Simulation summary

[HSE06] Zn substituting for Hf near the a-HfO2/a-InGaZnO4 interface, within a-HfO2, 0.5 Å beyond interface 2, first shell of 8 O (remark: one site in one model; involves a charge at which the stack's own anions bond to each other; not converged with the cell's size; this method missed its lab check): transition level above valence band of amorphous InGaZnO4 (0/-2) = 1.84 eV, transition level below conduction band of amorphous InGaZnO4 (0/-2) = 0.78 eV, transition level above valence band of amorphous HfO2 (0/-2) = 1.32 eV, transition level below conduction band of amorphous HfO2 (0/-2) = 4.23 eV
[PBEsol on r2SCAN geometries] IrSi (Pnma), Al on Si's site (remark: not checked against measurements): solution energy (against bulk Al and bulk Si) = 0.35 eV